Computed values

* SrCaN2 (C2/m): r2SCAN and HSE06 frequency of the highest polar LO mode 480 cm-1
* MnF2 (Pbcn, no. 60): r2SCAN+U and HSE06 frequency of the highest polar LO mode 508 cm-1
* AlNbO4 (Pbcn): r²SCAN frequency of the highest polar LO mode 859 cm-1
* ZrMgF6 (Fm-3m, no. 225): r²SCAN (remark: has imaginary modes) frequency of the highest polar LO mode 665 cm-1
* Ca7GeN6 (Pbcn, no. 60): r²SCAN frequency of the highest polar LO mode 715 cm-1
* Ba3AsN (C2/m): r2SCAN and r2SCAN+rVV10 (remark: has imaginary modes) frequency of the highest polar LO mode 466 cm-1
* Ga2S3 (I4_1md, no. 109): r2SCAN and r2SCAN+rVV10 frequency of the highest polar LO mode 414 cm-1; vs observed: Ga2S3 (γ, F-43m): zone-centre LO phonon 10.8 THz (298 K, infrared reflectivity)
* In2SrP2 (P6_3/mmc, no. 194): r2SCAN and r2SCAN+rVV10 frequency of the highest polar LO mode 320 cm-1
* Al2BiLaO6 (Imm2, no. 44): r²SCAN frequency of the highest polar LO mode 769 cm-1
* V2Fe2O7 (C2/m, no. 12): r2SCAN+U and HSE06 frequency of the highest polar LO mode 1002 cm-1
* AgLaO2 (R-3m, no. 166): r²SCAN frequency of the highest polar LO mode 614 cm-1
* RbVH2P2O6 (Cmc2_1, no. 36): r2SCAN+U and HSE06 frequency of the highest polar LO mode 2556 cm-1
* Ti2ZnMgO6 (R3, no. 146): r²SCAN frequency of the highest polar LO mode 791 cm-1
* Na2Sb4O7 (C2/c, no. 15): r²SCAN frequency of the highest polar LO mode 728 cm-1
* okayamalite (Ca2SiB2O7): r²SCAN frequency of the highest polar LO mode 1343 cm-1
* Sn2Tl2S5 (C2/c, no. 15): r2SCAN and r2SCAN+rVV10 frequency of the highest polar LO mode 350 cm-1
* K3CuC4N4 (R3c, no. 161): r²SCAN frequency of the highest polar LO mode 2143 cm-1
* Al2TeO6 (P4_2/mnm, no. 136): r²SCAN frequency of the highest polar LO mode 861 cm-1
* AuKS (Cmcm, no. 63): r2SCAN and r2SCAN+rVV10 frequency of the highest polar LO mode 349 cm-1
* SrCaV2O6 (Pmc21): PBEsol+U frequency of the highest polar LO mode 753 cm-1
* GeOF2 (Pnna, no. 52): r2SCAN and r2SCAN+rVV10 frequency of the highest polar LO mode 916 cm-1
* GeSi (P-6m2): r²SCAN frequency of the highest polar LO mode 396 cm-1
* ZnNiMnO4 (P4122): r2SCAN+U and HSE06 frequency of the highest polar LO mode 707 cm-1
* Na6MnTe4 (P63mc): r2SCAN+rVV10 and HSE06 frequency of the highest polar LO mode 221 cm-1